DFT results

Compound  Symmetry  Case  Theory  Remark  Result  measured
Hf4Mo  #69  -  r2SCAN meta-GGA  -  ρ_calc 12.98 g/cm^3; mean distance to the closest neighbouring atom 2.837 Å; a-axis length 3.332 Å; unit-cell parameter b 5.146 Å; unit-cell parameter c 24.17 Å; minimum distance from Mo to any other atom 2.689 Å  -
Sn3S2Te4  #156  -  rev-vdW-DF2  -  DOS near E_F (about ±0.2 eV) 0.478 states/eV per atom  -
EuNiGa6  #123  -  optPBE-vdW  -  calculated VBM–CBM gap 0.00 eV  -
rhombohedral elemental selenium  #148  -  rSCAN  doubtful  direction-averaged hole mass m_h (harmonic mean) 1.259 m0  Se (trigonal, P3121): hole mass = 1.4 m_e (density-of-states)
Hf5Ga3  #193  (0001) in-plane biaxial strain of -0.8%  r2SCAN meta-GGA  -  relative change in the (0001) interplanar spacing 0.478 %  -
KAlTe2  #15  -  GGA-PBEsol  -  cell volume per atom 35.5 Å³/atom  -
BeZnPb2As4  #121  -  MACE-MPA-0 (machine-learned potential)  without LO-TO splitting  highest-frequency Γ mode without LO–TO splitting 479 1/cm  -
CoCu3  Cmmm  on the lattice of CoPt3  PBEsol+DMFT  -  highest long-lived on-site d-electron moment in the paramagnetic (PM) phase 1.808 μ_B; max. d-shell μ_inst 1.930 μ_B  -
C6Br4O6Ru2  C2/m  +2.4% shear strain between [100] and [010]  r2SCAN+D3(BJ)  doubtful  effective mass of electrons 3.26 m0  -
Cd4SnSiO8  P2/m  at 4.5 GPa  r2SCAN meta-GGA  -  cell volume per atom 11.6 Å³/atom  -
CaTl2Se2O8  #166  -  vdW-DF-cx  doubtful  direction-averaged hole mass m_h (harmonic mean) 2.318 m0  -
Zn2Al  #15  -  GGA-PBEsol  -  cell volume per atom 15.2 Å³/atom  -
V3Co2Pt  P4/mmm  -  r2SCAN meta-GGA  doubtful  Debye temperature derived from elastic moduli 441.9 K  -
ZrTi6Sn4  R-3m  -2% biaxial strain in the (0001) plane  r2SCAN meta-GGA  -  DOS near E_F (about ±0.4 eV) 0.949 states/eV per atom; E(ε) − E(0) 13.10 meV/atom; half-trace of the in-plane stress tensor (compression negative) -5.502 GPa  -
SnGe3P4  R-3m  -  vdW-DF2  doubtful: it includes the strain energy of another functional's geometry  ΔE vs. C2/m order 5.015 meV/atom  -
SrCrO2  P4/mmm  +1% biaxial strain in the (100) plane  HSE06 hybrid DFT  -  calculated VBM–CBM gap 2.03 eV  -
Pb2Hg2S3Te  #47  in the Cd2Hg2S3Te lattice  DFT-LDA  -  DOS near E_F (about ±0.2 eV) 0.254 states/eV per atom  -
Ag2PdAl3  P3m1  -  MACE-MPA-0 (machine-learned potential)  -  enthalpy of formation -0.19 eV/atom  -
SrCd2Au2Al2  #166  -  TPSS  -  DOS near E_F (about ±0.2 eV) 0.416 states/eV per atom  -
Hg4Cd3Se2Te5  #160  in the Hg4Zn3Se2Te5 lattice  HSE06 hybrid DFT  -  calculated smallest direct gap 0.180 eV  -
Hf4ZnC3  P63/mmc  -  OFR2  -  calculated VBM–CBM gap 0.00 eV  -
Y2CoMnCSi2  #8  -  SevenNet-0 (machine-learned potential)  -  cell volume per atom 15.9 Å³/atom  -
Zr4C2TeSe  #187  -  r2SCAN meta-GGA  -  enthalpy of formation -1.25 eV/atom  -
GeTiO3  #99  -  HSE06 hybrid DFT  -  cell volume per atom 12.8 Å³/atom  -
Ni2TeSe6  #162  -  TM  doubtful: it relaxed to a cell whose proportions differ from the given one's by over 8%  cell volume per atom 21.0 Å³/atom  -
PtAg7  #225  -  MACE-MPA-0 (machine-learned potential)  without LO-TO splitting  highest-frequency Γ mode without LO–TO splitting 161 1/cm  -
Co3Ni3Pd2  #47  -  GGA-PBEsol  -  DOS near E_F (about ±0.2 eV) 1.270 states/eV per atom; spin polarization ratio near the Fermi energy -76.77 %; maximum atom-resolved spin moment 1.834 μ_B  -
ZrCu4Cd  #216  -  PET-OMat-S (machine-learned potential)  -  lowest optical-branch frequency at the BZ center (negative for an imaginary mode) 105.6 1/cm  -
Mg2AgGaSeO3  #8  -  LMBJ  -  direction-averaged hole mass m_h (harmonic mean) 2.232 m0  -
WCoCu4  #216  -  rMS-RPBEl  -  magnetic moment per atom 0.17 μB/atom  -
Fe5Co3PtNi  #99  -  LDA (VWN)  -  calculated VBM–CBM gap 0.00 eV  -
BrI  #63  (001) in-plane biaxial strain of -3%  r2SCAN+D3(BJ)  -  E(ε) − E(0) 2.537 meV/atom; half-trace of the in-plane stress tensor (compression negative) -0.360 GPa  -